Compound, Method, Remark, Result
amorphous silicon boron magnesium oxynitride (Si0.74B0.16Mg0.1O0.626N0.796), r2SCAN+rVV10, a learned potential made the glass, material density 2.630 g/cm3; elastic modulus (E) 145.767 GPa; average number of nearest neighbors per cation 3.902; mean bond length 1.716 Å; ΔE_form -1.778 eV per atom
amorphous Ni55N31Si14, r2SCAN, a learned potential made the glass, material density 6.422 g/cm3; mean number of nearest neighbours 8.680; mean bond length 2.327 Å; ΔE_form -0.080 eV per atom
Fe0.71B0.17Ta0.12 amorphous alloy, r2SCAN, a learned potential made the glass, material density 9.160 g/cm3; mean number of nearest neighbours 12.14; mean bond length 2.534 Å; ΔE_form 0.040 eV per atom
amorphous silicon aluminum yttrium oxynitride (Si0.41Al0.36Y0.23O0.87N0.556), a learned potential, -, mass density ρm 3.519 g/cm3; total atom concentration 81.109 atoms/nm³; coordination number averaged over all cations 4.660
amorphous Al92Sc8 oxide, r2SCAN+rVV10, a learned potential made the glass, material density 3.20 g/cm3
amorphous Zr57Hf43 oxynitride with 35% N, r2SCAN+rVV10, a learned potential made the glass, material density 7.446 g/cm3; elastic modulus (E) 156.511 GPa; average number of nearest neighbors per cation 6.063; mean bond length 2.144 Å; ΔE_form -2.946 eV per atom
Ta0.65Ni0.35 amorphous alloy, r2SCAN, a learned potential made the glass, material density 14.7 g/cm3
a-Zr0.47Si0.29Y0.24Ox, r2SCAN+rVV10, a learned potential made the glass, material density 4.54 g/cm3